Simulation summary

With r2SCAN-D4//ωB97X-D3(BJ), we obtain for the gas-phase protolysis SiCl2(OCH3)2 + CH3OH → SiCl(OCH3)3 + HCl (remark: the same calculation in ωB97M-V missed its lab check on activation energies; part of the path wasn't followed, so the barrier may be higher) a ΔH‡ (298 K, singlet path, vs. separated reactants) of 54.9 kJ/mol.